Calculations on a neutral P antisite on the In site (PIn) (site 2 of 4) in In4AlPSb4 (space group R3m, rhombohedral) (pure-element reservoirs, 30-atom supercell) with DFT (LDA) (remark: doubtful: it includes the strain energy of another functional's geometry) yield a formation enthalpy of 2.3 eV. Calculations on a Ti2Ni3Cu3(10-10) slab (space group R32, rhombohedral) (film thickness 5.9 Å) with SOGGA yield an electron work function of 4.3 eV.